At the PBEsol+DMFT level, CdNdRh$_2$ (space group Pmma) shows a largest long-lived d-shell local moment in the paramagnetic state of 0.127 μB, a largest instantaneous d-shell magnetic moment of 1.224 μB and a QP mass enhancement of 1.157. According to PBEsol+DMFT, FeCo4Pt (space group P6/mmm) (+3% shear strain between [0001] and [11-20]) has a largest long-lived d-shell local moment in the paramagnetic state of 2.375 μB and a largest instantaneous d-shell magnetic moment of 2.683 μB. According to PBEsol+DMFT, V$_2$Ag$_5$ (space group I4/mmm) has a largest long-lived d-shell local moment in the paramagnetic state of 0.554 μB, a largest instantaneous d-shell magnetic moment of 2.054 μB and a QP mass enhancement of 1.454. According to PBEsol+DMFT, V$_3$Mn$_4$Si (space group R$\bar{3}$m) has a largest long-lived d-shell local moment in the paramagnetic state of 0.351 μB, a largest instantaneous d-shell magnetic moment of 1.933 μB and a QP mass enhancement of 1.413. According to PBEsol+DMFT, Mn$_6$GaSn (space group P4/mmm) (remark: not the ground state) has a largest long-lived d-shell local moment in the paramagnetic state of 2.692 μB and a largest instantaneous d-shell magnetic moment of 3.078 μB. At the PBEsol+DMFT level, Fe$_5$PtNi$_6$ (space group Cmmm) shows a largest long-lived d-shell local moment in the paramagnetic state of 2.344 μB and a largest instantaneous d-shell magnetic moment of 2.645 μB. According to PBEsol+DMFT, Sc2RuAu (space group P4/mmm) has a largest long-lived d-shell local moment in the paramagnetic state of 0.045 μB, a largest instantaneous d-shell magnetic moment of 1.442 μB and a QP mass enhancement of 1.035. At the PBEsol+DMFT level, PdCu$_2$Te$_6$ (space group P$\bar{3}$1m) (ε$_{biax}$ = +1.5% in the (0001) plane) shows a largest long-lived d-shell local moment in the paramagnetic state of 0.029 μB, a largest instantaneous d-shell magnetic moment of 0.815 μB and a QP mass enhancement of 1.005. At the PBEsol+DMFT level, Ti$_2$AuAl (space group I4/mmm) shows a largest long-lived d-shell local moment in the paramagnetic state of 0.454 μB, a largest instantaneous d-shell magnetic moment of 1.701 μB and a QP mass enhancement of 1.455. According to PBEsol+DMFT, C$_4$H$_{10}$Br$_2$CuN$_{10}$ (space group P$\bar{1}$) (remark: doubtful: the run may have ended in a false, metastable or unconverged electronic or spin state) has a largest long-lived d-shell local moment in the paramagnetic state of 0.582 μB and a largest instantaneous d-shell magnetic moment of 0.785 μB. At the PBEsol+DMFT level, MnNiV2O7 (space group C2) (-1.5% uniaxial strain along [001]) (remark: not the ground state) shows a largest long-lived d-shell local moment in the paramagnetic state of 4.773 μB and a largest instantaneous d-shell magnetic moment of 4.797 μB. According to PBEsol+DMFT, ZnAg$_2$Mn$_2$O$_6$ (space group R$\bar{3}$) has a largest long-lived d-shell local moment in the paramagnetic state of 2.976 μB and a largest instantaneous d-shell magnetic moment of 3.171 μB.